Formula & Space group & Case & Functional & Remark & Result \\
\hline
Ca$_2$MgSTe$_2$ & Immm & - & HSE & - & computed minimum direct energy gap 2.819 eV \\
Co$_4$CuSc$_5$ & P4/mmm & - & r²SCAN & - & minimum optical phonon frequency ω$_{min}$ at the Γ point (imaginary modes negative) 66.13 cm^-1 \\
Hf$_2$Se$_3$TaTe$_3$ & P3m1 & -4.5% biaxial strain in the (0001) plane, other dimensions held & HSE06+D3(BJ) & doubtful & DOS near E$_F$ (about ±0.2 eV) 0.365 states/eV per atom \\
AuIn$_2$Pt & P$\bar{3}$m1 & - & OFR2 & - & average volume per atom 21.0 Å^3/atom \\
Al$_5$CuRu$_4$ & P$\bar{6}$m2 & - & MACE-MPA-0 (machine-learned potential) & - & minimum optical phonon frequency ω$_{min}$ at the Γ point (imaginary modes negative) 53.95 cm^-1 \\
AlB2-type B$_2$Zr & - & +6.75% shear strain between [11-20] and [1-100] & HSE & without LO-TO splitting & highest-frequency Γ mode without LO–TO splitting 892 cm^-1 \\
Al$_5$MoSc$_2$ & I4mm & - & r2SCAN+rVV10 & - & average volume per atom 16.9 Å^3/atom \\
Al$_2$MoW & Pm & - & MACE-MPA-0 (machine-learned potential) & - & incompressibility 209 GPa \\